Computed values

low-density amorphous InGaZnO4 (5.53 g/cm³), O atom (bonded to 1 In and 2 Ga; 2.93 Å from the defect) at an O vacancy (charge +2; the missing O was bonded to 3 In; nearest metals In at 2.3 Å, In at 2.4 Å, In at 3.0 Å, Ga at 3.5 Å and In at 3.6 Å) by LAK on r2SCAN geometries (remark: such values missed their lab check; a learned potential made the glass; includes a lasting rearrangement of the glass) → ¹⁷O QCC (C_Q) 4.34 MHz